Computed values

an extra Ru atom in hydrogenated amorphous silicon carbonitride (SiCN:H) with 39% H, mean over cells' lowest sites by r²SCAN (remark: not checked against measurements; the glass is a bond-switching model) → transition level above valence band (+2/+1) 0.56 eV, transition level above valence band (+1/0) 0.93 eV, transition level above valence band (0/-1) 2.65 eV
bare Cu(111), C atom (bonded to H and 2 O) of intact adsorbed HCOOH, coverage 1.14 per nm² by PBEsol ΔSCF on r2SCAN+rVV10 geometries (remark: not checked against measurements) → core-level C 1s binding-energy shift (relative to C bonded to H and 2 O in gaseous HCOOH, after adding the adsorbate-free surface's work function) -3.14 eV
gaseous S(OH)2⁻, doublet, anion of: dihydroxosulfur by ωB97X-D3(BJ) (remark: the ion is at best metastable) → S-O distance (center to ligand) 1.880 Å, O-S-O angle 157 degrees
one additional Li atom in an H-free amorphous SiOC network with 9% C, charge +1, mean over cells by HSE06 on r2SCAN geometries (remark: not checked against measurements; the glass is a bond-switching model) → barrier to migrate 10 Å from its lowest site 0.80 eV
clean Mo(110), Mo(CO)6 adsorbed on a full inhibitor layer of bis(dimethylamino)dimethylsilane (bound by SiMe2(NMe2)2 → SiC6H17N2* + ½ H2; 2.0 per nm²), less one molecule per cell,, 1.54 nm² cell by r2SCAN+rVV10 (remark: not checked against measurements) → molecular adsorption energy (negative if bound) -0.63 eV
wurtzite zinc monoxide in P63mc, S_O defect, neutral, 1e20 defects/cm³ by r2SCAN + T-matrix and Boltzmann transport (remark: this method missed its lab check) → lattice thermal conductivity at 300 K (perpendicular to c) 37.9 W/(m K), lattice thermal conductivity at 300 K (along c) 42.2 W/(m K)
two-atom system of uncharged V and Os in free space, lowest electronic state found, relative to the separate atoms by scalar-relativistic MP2 (remark: not checked against measurements; lacks spin-orbit coupling, which matters here; less sure, as one determinant describes the pair poorly; far from CCSD(T), as second order isn't enough) → interaction energy (1.8 Å apart) -5.562 eV
gaseous C7F7 (SMILES F[C](F)c1c(F)c(F)c(F)c(F)c1F) by ωB97M-V//ωB97X-D3(BJ) (remark: not checked against measurements) → adiabatic electron affinity 1.65 eV